DFT results

Sr5Sn2Bi2 in Cmce
functional: r²SCAN+rVV10
states at the Fermi level: 0.18 per eV per atom

Al₂Co₅GeB₂ in P4/mbm, tetragonal
functional: r2SCAN
states at the Fermi level: 0.30 per eV per atom

ordered Hf₀.₂₅Ti₀.₇₅Mn in P4/mmm, tetragonal
functional: r2SCAN
states at the Fermi level: 1.22 per eV per atom

La₇BCl₁₂ in R3̄, rhombohedral
functional: r²SCAN+rVV10
states at the Fermi level: 0.23 per eV per atom

PtAgAsO₆ in P3̄1c, trigonal
functional: r2SCAN
states at the Fermi level: 0.28 per eV per atom

CuPt₁₂Co₃ in P4/mmm, tetragonal
functional: r2SCAN
states at the Fermi level: 0.85 per eV per atom

MnNiTe₃ in R3̄, rhombohedral
functional: r2SCAN
states at the Fermi level: 0.61 per eV per atom

IrPbAg₂Cl₈ in P2/m, monoclinic
functional: r²SCAN+rVV10
states at the Fermi level: 0.52 per eV per atom

IrRb₄O₆ in R3̄c, rhombohedral
functional: r2SCAN
states at the Fermi level: 0.26 per eV per atom

Rb₃Cs₂F₆ in C2/m, monoclinic
functional: r2SCAN
states at the Fermi level: 1.00 per eV per atom

Ag₂RuLa₄ in C2/m, monoclinic
functional: r2SCAN
states at the Fermi level: 0.85 per eV per atom

costibite CoSbS
functional: r2SCAN
states at the Fermi level: 0.044 per eV per atom

Ga₇Co₅Sc in Imm2, orthorhombic
functional: r2SCAN
states at the Fermi level: 0.45 per eV per atom

Ti₃Si₄ in Cmcm, orthorhombic
functional: r2SCAN
states at the Fermi level: 0.48 per eV per atom

PdBaSi in P2₁/c, monoclinic
functional: r2SCAN
states at the Fermi level: 0.37 per eV per atom

Pt₉CoNb₂ in P4/mmm, tetragonal
functional: r2SCAN
states at the Fermi level: 0.35 per eV per atom

Co2GeTa4Se12 in C2/m
functional: r²SCAN+rVV10
states at the Fermi level: 0.13 per eV per atom

Y2Ta4Zn3N3 in C2/c
functional: r2SCAN
states at the Fermi level: 0.45 per eV per atom

Al₄PtPdY₂ in Amm2, orthorhombic
functional: r2SCAN
states at the Fermi level: 0.35 per eV per atom

In₄Pd₃Ir in P4/mmm, tetragonal
functional: r2SCAN
states at the Fermi level: 0.28 per eV per atom

Bi₃AgCa₃ in C2/m, monoclinic
functional: r²SCAN+rVV10
states at the Fermi level: 0.090 per eV per atom

RhPdCuSe₄ in Imma, orthorhombic
functional: r2SCAN
states at the Fermi level: 0.32 per eV per atom

MgTa2Pd9 in P4/mmm
functional: r2SCAN
states at the Fermi level: 0.20 per eV per atom

Ga₃Pd₄MgLa₂ in P4̄m2, tetragonal
functional: r2SCAN
states at the Fermi level: 0.63 per eV per atom